cubic Mo3Al (Pm-3n), one O atom captured by the Al monovacancy
functional: r2SCAN
remark: not checked against measurements
log₁₀ c_v for 50% O trapping at 100 °C (c_v in vacancies per host atom): -24.0
log₁₀ c_v for 50% O trapping at 400 °C (c_v in vacancies per host atom): -13.4
log₁₀ c_v for 50% O trapping at 800 °C (c_v in vacancies per host atom): -8.4

gas-phase dissociative ionization e⁻ + GeH3(OiPr) → GeH2(OiPr)⁺ + H + 2 e⁻
functional: PBE0-D3(BJ)//ωB97X-D3(BJ)
remark: not checked against measurements
thermochemical threshold at 0 K: 10.45 eV

Pd at the coincidence-lattice interface between Cu(111) and Si-terminated 3C-SiC(111), 1 solute per 0.72 nm², 13:9 surface unit cell match, twist angle 13.9°, SiC strain -1.4% and -1.4%
functional: PBEsol
remark: the same calculation in r2SCAN missed its lab check; an idealized interface, with no sites tried inside the SiC; the conductor would break within itself first; includes a transfer of charge that parted faces wouldn't have
Rice-Wang strengthening energy per solute atom (positive = strengthening, negative = embrittling), solute remaining on the SiC surface: -0.47 eV

tetragonal CuAl2 (I4/mcm), W_Al defect
functional: LAK + defect scattering theory
remark: not checked against measurements
Tr(Δρ_0)/(3c) (c → 0): 17.8 μΩ cm per at.%

4H-SiC (P63mc), Er_Si defect, polytype 4H, cubic (k) Si site, charge state -1, N_def = 1E20 cm^-3, carrier scattering of phonons omitted
functional: HSE06 (partly with r2SCAN force constants) + T-matrix and Boltzmann transport
remark: the same calculation in r2SCAN missed its lab check on dopants that give free carriers; the defect's scattering is probably a little low; from a small supercell, whose images affect the defect strongly
average rate of phonon scattering by defects at 2 THz: 7.8 ns⁻¹
average rate of phonon scattering by defects at 3 THz: 1100 ns⁻¹
average rate of phonon scattering by defects at 4 THz: 120 ns⁻¹
average rate of phonon scattering by defects at 6 THz: 65 ns⁻¹
average rate of phonon scattering by defects at 8 THz: 85 ns⁻¹
average rate of phonon scattering by defects at 12 THz: 86 ns⁻¹

gas-phase dissociation SiH2(NMe3) → SiH2 + NMe3
functional: ωB97M-V//ωB97X-D3(BJ)
remark: not checked against measurements
bond dissociation energy at 0 K: 1.36 eV

reactant complex of the gas-phase reaction CH3C(O)OH + Si(OCH3)(OSiH3)3 → CH3OH + Si(OSiH3)3(OC(O)(CH3)), singlet; second reactant: a molecular model of a methoxy group; surface modeled: silica
functional: PW6B95-D3(BJ)//ωB97X-D3(BJ)
remark: not checked against measurements
enthalpy minus the summed enthalpies of the isolated reactants, all at 298 K: -44.6 kJ mol⁻¹

pristine NiSi(010) in the Pnma setting with b as the smallest lattice parameter, surface Si atom (bonded to 4 Ni and Si, and to N of the adsorbate; 0.1 Å above the adsorbate-free surface's top heavy atom) beside reacted SiH(NMe2)3 (split into C6H18N3Si (on Si) and H (on Ni)), 0.89 nm⁻² coverage
functional: r2SCAN on r2SCAN+rVV10 geometries
remark: the thin slab distorts; the surface is metastable, as it has a lower form; other products may be lower
initial-state Bader charge of Si (no core hole): 0.86 e
atoms-in-molecules (AIM) charge on Si with the core vacancy present and its charge counted: 0.07 e